Simulation summary

compound, space group, method, result
hexagonal YRh₄Ga₆, "P-6m2, No. 187", r2SCAN, "ε″ (interband, 3 eV) 11; ε″ (interband, 5 eV) 8.8"
orthorhombic La₆Mg₅Al, "Cmmm, No. 65", r2SCAN, "ε″ (interband, 0.5 eV) 42; ε″ (interband, 0.75 eV) 29; ε″ (interband, 1 eV) 34; ε″ (interband, 1.25 eV) 35; ε″ (interband, 1.5 eV) 30; ε″ (interband, 2 eV) 20"
tetragonal Ti₃Mn₂Fe, "P4/mmm, No. 123", r2SCAN, "ε″ (interband, 0.5 eV) 81; ε″ (interband, 0.75 eV) 46; ε″ (interband, 1 eV) 29; ε″ (interband, 1.25 eV) 23; ε″ (interband, 1.5 eV) 19; ε″ (interband, 2 eV) 16"
tetragonal SrCoSn₃, "I4mm, No. 107", r2SCAN, "ε″ (interband, 3 eV) 16; ε″ (interband, 5 eV) 6.8"
orthorhombic Ba₂TeSe₃, "Immm, No. 71", r2SCAN+rVV10, "ε″ (interband, 3 eV) 11; ε″ (interband, 5 eV) 5.2"
V2Mo3Al, C2/m, r2SCAN, "ε″ (interband, 3 eV) 24; ε″ (interband, 5 eV) 13"
monoclinic La₃Mg₇Pt₄, "C2/m, No. 12", r2SCAN, "ε″ (interband, 3 eV) 8.4; ε″ (interband, 5 eV) 4.9"
AgAu5Zn8, I-4, r2SCAN, "ε″ (interband, 0.5 eV) 139; ε″ (interband, 0.75 eV) 96; ε″ (interband, 1 eV) 66; ε″ (interband, 1.25 eV) 44; ε″ (interband, 1.5 eV) 34; ε″ (interband, 2 eV) 22"
monoclinic Pd₃PtBi₄, "Cm, No. 8", r2SCAN, "ε″ (interband, 0.5 eV) 114; ε″ (interband, 0.75 eV) 64; ε″ (interband, 1 eV) 46; ε″ (interband, 1.25 eV) 38; ε″ (interband, 1.5 eV) 33; ε″ (interband, 2 eV) 27"
LaMgBi2, P4/mmm, r2SCAN+rVV10, "ε″ (interband, 0.5 eV) 63; ε″ (interband, 0.75 eV) 25; ε″ (interband, 1 eV) 18; ε″ (interband, 1.25 eV) 12; ε″ (interband, 1.5 eV) 7.3; ε″ (interband, 2 eV) 7.0"
orthorhombic BaMg₁₀Zn₂, "Fmmm, No. 69", r2SCAN, "ε″ (interband, 0.5 eV) 127; ε″ (interband, 0.75 eV) 84; ε″ (interband, 1 eV) 54; ε″ (interband, 1.25 eV) 48; ε″ (interband, 1.5 eV) 37; ε″ (interband, 2 eV) 17"
orthorhombic Sc₂Ni₂Si₃, "Cmcm, No. 63", r2SCAN, "ε″ (interband, 0.5 eV) 36; ε″ (interband, 0.75 eV) 27; ε″ (interband, 1 eV) 25; ε″ (interband, 1.25 eV) 25; ε″ (interband, 1.5 eV) 26; ε″ (interband, 2 eV) 23"
orthorhombic SrIrGa₂, "Pmmn, No. 59", r2SCAN, "ε″ (interband, 3 eV) 9.5; ε″ (interband, 5 eV) 6.9"
LaNbSi3, P63/mmc, r2SCAN, "ε″ (interband, 3 eV) 23; ε″ (interband, 5 eV) 13"
orthorhombic Mo₂N (dimolybdenum nitride), "Pbcn, No. 60", r2SCAN, "ε″ (interband, 3 eV) 23; ε″ (interband, 5 eV) 12"
monoclinic Pd₈Sb₂P, "C2/m, No. 12", r2SCAN, "ε″ (interband, 0.5 eV) 57; ε″ (interband, 0.75 eV) 40; ε″ (interband, 1 eV) 33; ε″ (interband, 1.25 eV) 27; ε″ (interband, 1.5 eV) 22; ε″ (interband, 2 eV) 16"
tetragonal MgMnCu₄In₂, "P4/mmm, No. 123", r2SCAN, "ε″ (interband, 0.5 eV) 53; ε″ (interband, 0.75 eV) 27; ε″ (interband, 1 eV) 20; ε″ (interband, 1.25 eV) 17; ε″ (interband, 1.5 eV) 16; ε″ (interband, 2 eV) 18"
orthorhombic Ag₄AuAl, "Cmmm, No. 65", r2SCAN, "ε″ (interband, 0.5 eV) 85; ε″ (interband, 0.75 eV) 64; ε″ (interband, 1 eV) 26; ε″ (interband, 1.25 eV) 11; ε″ (interband, 1.5 eV) 8.6; ε″ (interband, 2 eV) 5.1"
RuPt4, I4/m, r2SCAN, "ε″ (interband, 3 eV) 13; ε″ (interband, 5 eV) 4.3"
tetragonal YNiGa₅, "P4/mmm, No. 123", r2SCAN, "ε″ (interband, 3 eV) 17; ε″ (interband, 5 eV) 7.0"
orthorhombic TiNi₂Au, "Pmmn, No. 59", r2SCAN, "ε″ (interband, 0.5 eV) 40; ε″ (interband, 0.75 eV) 36; ε″ (interband, 1 eV) 33; ε″ (interband, 1.25 eV) 34; ε″ (interband, 1.5 eV) 31; ε″ (interband, 2 eV) 30"
SrHfSb2, R-3m, r2SCAN+rVV10, "ε″ (interband, 0.5 eV) 2.1; ε″ (interband, 0.75 eV) 2.9; ε″ (interband, 1 eV) 20; ε″ (interband, 1.25 eV) 21; ε″ (interband, 1.5 eV) 19; ε″ (interband, 2 eV) 9.4"
MgRh2Sn, Fm-3m, r2SCAN, "ε″ (interband, 3 eV) 11; ε″ (interband, 5 eV) 6.9"
orthorhombic MgRuGa, "Pmmm, No. 47", r2SCAN, "ε″ (interband, 3 eV) 5.2; ε″ (interband, 5 eV) 9.0"